## VNb2WSe8 (Pmm2)
rVV10 results
density of electronic states g(E) within roughly 0.4 eV on either side of the Fermi level: 0.467 states/eV per atom
Hill shear modulus: 23.52 GPa
polycrystalline Young's modulus (Hill): 60.22 GPa
maximum atom-resolved spin moment: 1.164 μB
Poisson's ratio (Voigt–Reuss–Hill average): 0.280

## La3Pd2O7 (I4/mmm)
r2SCAN+rVV10 results
density of electronic states g(E) within roughly 0.4 eV on either side of the Fermi level: 0.170 states/eV per atom